Within DD-r2SCAN, a pair made of a substitutional chlorine impurity at the oxygen site and an aluminum vacancy in α-Al2O3 (lowest-energy configuration for each charge state) (remark: not checked against measurements) is found to have a lowest eigenvalue of the elastic dipole tensor in charge state -2, with the Fermi level at the VBM (positive for lattice expansion) of 9.5 eV, a middle of the three eigenvalues of the elastic dipole P, charge state q = -2, Fermi level pinned at the VBM, P > 0 for expansion of 18.5 eV and a P_1 in the -2 charge state for E_F = E_v (elastic dipole principal values ordered P_1 ≥ P_2 ≥ P_3, positive for dilatation of the crystal) of 30.4 eV.
Be on Al's site next to Zn on Al's site in wurtzite AlN (P63mc) (in its lowest form at each charge) was studied in r2SCAN meta-GGA (remark: the spin is unsure; not checked against measurements), where its minimum principal component of the elastic dipole tensor for q = 0 (positive = expansive) equals -0.5 eV, its middle principal value of the elastic dipole tensor P_ij at q = 0 (positive = expands the crystal) equals 2.6 eV and its elastic dipole tensor, max. principal value (q = 0, > 0 for expansion) equals 2.8 eV.
Si on C's site next to interstitial O in 4H-SiC (P63mc) (in its lowest form at each charge) was studied in r2SCAN meta-GGA (remark: not checked against measurements), where its lowest eigenvalue of the elastic dipole tensor in charge state +2, with the Fermi level at the VBM (positive for lattice expansion) equals 6.1 eV, its middle of the three eigenvalues of the elastic dipole P, charge state q = +2, Fermi level pinned at the VBM, P > 0 for expansion equals 27.6 eV and its P_1 in the +2 charge state for E_F = E_v (elastic dipole principal values ordered P_1 ≥ P_2 ≥ P_3, positive for dilatation of the crystal) equals 40.9 eV.
A pair made of a substitutional sulfur impurity at the oxygen site and a substitutional tin impurity at the hafnium site in m-HfO2 (lowest-energy configuration for each charge state) was studied in HSE06 hybrid DFT (remark: not checked against measurements), where its lowest eigenvalue of the elastic dipole tensor in charge state -2, with the Fermi level at the VBM (positive for lattice expansion) equals 11.9 eV, its middle of the three eigenvalues of the elastic dipole P, charge state q = -2, Fermi level pinned at the VBM, P > 0 for expansion equals 27.6 eV and its P_1 in the -2 charge state for E_F = E_v (elastic dipole principal values ordered P_1 ≥ P_2 ≥ P_3, positive for dilatation of the crystal) equals 40.8 eV.
Within r2SCAN meta-GGA, a pair made of a substitutional manganese impurity at the gallium site and a nitrogen vacancy in wurtzite GaN (lowest-energy configuration for each charge state) (remark: not checked against measurements) is found to have a lowest eigenvalue of the elastic dipole tensor in charge state +1, with the Fermi level at the VBM (positive for lattice expansion) of -8.6 eV, a middle of the three eigenvalues of the elastic dipole P, charge state q = +1, Fermi level pinned at the VBM, P > 0 for expansion of 2.1 eV and a P_1 in the +1 charge state for E_F = E_v (elastic dipole principal values ordered P_1 ≥ P_2 ≥ P_3, positive for dilatation of the crystal) of 2.7 eV.
Within DD-r2SCAN, a pair made of substitutional antimony and a native silicon interstitial in diamond cubic Si (lowest-energy configuration for each charge state) is found to have a minimum principal component of the elastic dipole tensor for q = 0 (positive = expansive) of 6.3 eV, a middle principal value of the elastic dipole tensor P_ij at q = 0 (positive = expands the crystal) of 9.0 eV and an elastic dipole tensor, max. principal value (q = 0, > 0 for expansion) of 30.0 eV.